Calculated properties

InGaZnO4 (amorphous, low density, 4.75 g/cm³), O atom (of a hydroxyl; neighbours Zn at 1.91 Å (which has 3 O), Ga at 1.95 Å (4 O); H at 0.972 Å; 0.97 Å from the defect) at interstitial H (charge +1; as a hydroxyl; nearest metals Zn at 2.4 Å, Ga at 2.5 Å, Zn at 2.7 Å, Zn at 3.3 Å and Zn at 3.3 Å), spectral broadening 1 eV, measured ZnO peak used as the energy calibration standard
functional: LAK with a full core hole on r2SCAN geometries
remark: such values missed their lab check; a learned potential made the glass; includes a lasting rearrangement of the glass
oxygen K-edge XAS onset (0.25 Mb cross-section threshold): 533.58 eV
absorption-weighted mean photon energy ⟨E⟩ at the O K edge from 528 to 548 eV: 539.24 eV
O K-edge NEXAFS peak position (1st of 2): 536.5 eV
O K-edge absorption peak energy (2nd of 2 peaks): 544.6 eV

a-In–Ga–Zn–O with cation ratio In:Ga:Zn = 2:3:1, O atom (neighbours Ga at 1.90 Å (which has 6 O), Ga at 1.93 Å (5 O), In at 2.10 Å (6 O)), defect-free, melt-quenched sample 2, broadened by 1 eV, energy scale aligned to the experimental peak of ZnO
functional: LAK with a full core hole on r2SCAN geometries
remark: such values missed their lab check; a learned potential made the glass
oxygen K-edge XAS onset (0.25 Mb cross-section threshold): 531.53 eV
absorption-weighted mean photon energy ⟨E⟩ at the O K edge from 528 to 548 eV: 538.89 eV
O K-edge NEXAFS peak position (1st of 3): 534.8 eV
O K-edge absorption peak energy (2nd of 3 peaks): 540.3 eV
hν at O K-edge XAS peak 3 of 3: 542.1 eV

In-Ga-O in the amorphous phase (In:Ga at. ratio 1:2), O atom (neighbours Ga at 1.91 Å (which has 4 O), Ga at 1.92 Å (4 O), In at 2.26 Å (5 O); 1.64 Å from the defect) at an O vacancy (charge +2; the missing O was bonded to 3 Ga; nearest metals Ga at 1.9 Å, Ga at 2.1 Å, Ga at 2.4 Å, Ga at 3.1 Å and In at 3.3 Å), spectral broadening 1 eV, measured ZnO peak used as the energy calibration standard
functional: r2SCAN with a full core hole
remark: such values missed their lab check; a learned potential made the glass
oxygen K-edge XAS onset (0.25 Mb cross-section threshold): 532.42 eV
absorption-weighted mean photon energy ⟨E⟩ at the O K edge from 528 to 548 eV: 538.18 eV
O K-edge NEXAFS peak position (1st of 3): 534.3 eV
O K-edge absorption peak energy (2nd of 3 peaks): 536.8 eV
hν at O K-edge XAS peak 3 of 3: 543.7 eV

amorphous Ga-Zn oxide (Ga:Zn = 2:1), O atom (of a hydroxyl; neighbours Ga at 1.89 Å (which has 4 O), Ga at 1.89 Å (4 O); H at 1.048 Å; 1.05 Å from the defect) at interstitial H (charge +1; as a hydroxyl; nearest metals Ga at 2.2 Å, Ga at 2.3 Å, Ga at 2.6 Å, Ga at 2.8 Å and Ga at 3.4 Å), 1 eV broadening, energy scale calibrated to ZnO's measured peak
functional: r2SCAN with half a core hole
remark: such values missed their lab check; a learned potential made the glass
oxygen K-edge XAS onset (0.25 Mb cross-section threshold): 533.99 eV
absorption-weighted mean photon energy ⟨E⟩ at the O K edge from 528 to 548 eV: 540.47 eV
O K-edge NEXAFS peak position (1st of 2): 538.3 eV
O K-edge absorption peak energy (2nd of 2 peaks): 542.0 eV

a-In–Ga–Zn–O with cation ratio In:Ga:Zn = 1:4:1, O atom (neighbours Ga at 1.83 Å (which has 4 O), Ga at 1.99 Å (5 O), Zn at 2.09 Å (4 O); 3.23 Å from the defect) at an O vacancy (charge 0; the missing O was bonded to 2 Ga and 1 Zn; nearest metals Zn at 1.3 Å, Ga at 1.5 Å, Ga at 2.9 Å, Ga at 3.2 Å and Ga at 3.3 Å), spectral broadening 1 eV, measured ZnO peak used as the energy calibration standard
functional: LAK with a full core hole on r2SCAN geometries
remark: such values missed their lab check; a learned potential made the glass
oxygen K-edge XAS onset (0.25 Mb cross-section threshold): 531.69 eV
absorption-weighted mean photon energy ⟨E⟩ at the O K edge from 528 to 548 eV: 538.46 eV
O K-edge NEXAFS peak position (1st of 3): 533.8 eV
O K-edge absorption peak energy (2nd of 3 peaks): 539.1 eV
hν at O K-edge XAS peak 3 of 3: 544.2 eV